Computed values

With r²SCAN, we obtain for decohesion between adjacent (101) planes in ZrO2 (zirconia) (space group P42/nmc) (tetragonal structure, interlayer spacing at the cut 1.17 Å, outermost layer O on both surfaces) (remark: on a k-mesh that may miss the band edges) a calculated bandgap at a rigid opening displacement of 1.05 Å of 4.08 eV, a calculated bandgap at a rigid opening displacement of 1.4 Å of 4.01 eV, a calculated bandgap at a rigid opening displacement of 1.9 Å of 3.96 eV, a calculated bandgap at a rigid opening displacement of 2.6 Å of 3.90 eV and a calculated bandgap at a rigid opening displacement of 3.6 Å of 3.86 eV. With r²SCAN, we obtain for cleavage through a sheet of Sc on Al sites in the (01-12) plane of Al2O3 (space group R-3c) (corundum-type structure, 2.05 Sc per nm² or 1 per 2 primitive cells of the plane, neutral cell, cut between atomic planes 1.35 Å apart, with O outermost on both sides) (remark: on a k-mesh that may miss the band edges) a calculated bandgap at a rigid opening displacement of 2.2 Å of 3.13 eV.